Calculated properties

Zn at the Σ3 (112)[1$\bar{1}$0] symmetric tilt grain boundary of bcc W, one solute atom per 0.74 nm² by r2SCAN (remark: this method missed its lab check) → E$_{seg}$ at the most favorable segregation site, relative to a substitutional site in bulk W (negative if bound) -0.34 eV